| Crystal | Case | Method | Remark | ΔE vs. monoclinic (P2_1/c) [meV per formula unit] |
|---|---|---|---|---|
| P42/nmc tetragonal HfO2 containing 12.5% silicon on the metal sites | stress-free, Hf28Si4O64 SQS supercell, one configuration | HSE06 on r²SCAN+rVV10 geometries | the same calculation in r2SCAN+rVV10 missed its lab check; the monoclinic phase is strongly distorted; the tetragonal cell is distorted, and is tetragonal only on average | 36.6 |